First-principles data

Crystal  Symmetry  Method  net magnetic moment μ [μB per atom]
AuBa2N  P-3m1  r2SCAN+rVV10  0.00
Br4Cu3In3Se4  P-4  DFT-r2SCAN  0.00
GaLiMg4P4  C2/m  LAK  0.00
CaGaGe  P6_3/mmc  DFT-r2SCAN  0.00
Cs6Pb8Pt  R-3  r2SCAN+rVV10  0.00
CdMg2Zn3  P6_3/mmc  DFT-r2SCAN  0.00
CsY3Zn4Se2  R-3m  DFT-r2SCAN  0.00
Pd2RuTa2  Immm  DFT-PBE  0.00
GeSr3Tl2  Cmcm  DFT-PBE  0.00
NO7SbTe  P1  r2SCAN+D4  0.00
FIRa  P4/nmm  DFT-r2SCAN  0.00
As2BK2Li  Pmmn  r2SCAN+rVV10  0.00